formula & symmetry & case & theory & result \\
\hline
Sc$_4$GaN$_5$ & C2/m & +2% biaxial (100) strain at constant perpendicular cell length & PET-OMat-S (machine-learned potential) & energy relative to the unstrained cell 12.87 meV/atom; mean in-plane stress, positive in tension 8.772 GPa \\
CsKF$_2$ & P4/mmm & - & mBJ & theoretical band gap 8.33 eV \\
Zn$_2$HfSnO$_6$ & R3 & (0001) biaxial strain, ε = -2% & GGA-PBE & volume 11.6 Å³ per atom \\
Dy$_6$NiSi$_2$Se$_{14}$ & P3 & - & GGA-PBE & volume 23.9 Å³ per atom \\